Calculated properties

Task: estimate the PET-OMat-S (machine-learned potential) result for NaPSe₂ (space group No. 166).
Answer: compression modulus 41 GPa